| Formula | System | Method | Remark | Result |
|---|---|---|---|---|
| amorphous InGaZnO_x (In/Ga/Zn molar ratio 2/1/2) | O atom (of those within 4 Å) whose 1s level changes most at interstitial H (charge -1) | HSE06 ΔSCF on r2SCAN geometries | not checked against measurements; a learned potential made the glass; some sites aren't minima in HSE06; some sites include a lasting rearrangement of the glass; most sites probably have a lower form | O 1s binding energy shift scatter (1σ, 28 sites) 0.43 eV |
| amorphous In-Zn oxide (In:Zn = 1:5) | O atom (of those within 4 Å) whose 1s level changes most at an O vacancy holding one H (charge +1) | HSE06 ΔSCF on r2SCAN geometries | not checked against measurements; a learned potential made the glass; some sites include a lasting rearrangement of the glass | O 1s binding energy shift scatter (1σ, 19 sites) 0.39 eV |